Simulation summary

Task: estimate the hybrid DFT (HSE06) result for a substitutional sodium impurity at the tungsten site in 2H-tungsten disulfide (space group P63/mmc) (remark: this charge state isn't settled).
Answer: shortest Na–S separation, defect charge 0 2.53 Å, Δr(Na) from the lattice site, q = 0 0.04 Å, shortest Na–S separation, defect charge -1 2.53 Å, Δr(Na) from the lattice site, q = -1 0.01 Å, shortest Na–S separation, defect charge -2 2.53 Å and Δr(Na) from the lattice site, q = -2 0.04 Å

Task: estimate the DD-RSH-CAM result for interstitial Na in wurtzite CdS (space group P63mc).
Answer: shortest Na–S separation, defect charge +1 2.71 Å

Q: What does hybrid DFT (HSE06) give for Na_Sn in free-standing monolayer 1T-SnS2 (remark: the same atoms are lower as another defect; r2SCAN+rVV10 and HSE06 give different structures; such sites, shapes and spins missed their lab check)?
A: The distance from Na to the nearest S atom, charge state q = -2 is 2.70 Å and the Bader charge of the Na atom in charge state -2 is 0.84 e.

Task: estimate the hybrid DFT (HSE06) result for a substitutional sodium impurity at the molybdenum site in molybdenite (molybdenum disulfide) (space group P63/mmc).
Answer: shortest Na–S separation, defect charge 0 2.54 Å, Δr(Na) from the lattice site, q = 0 0.03 Å, shortest Na–S separation, defect charge -1 2.55 Å, Δr(Na) from the lattice site, q = -1 0.01 Å, shortest Na–S separation, defect charge -2 2.54 Å and Δr(Na) from the lattice site, q = -2 0.03 Å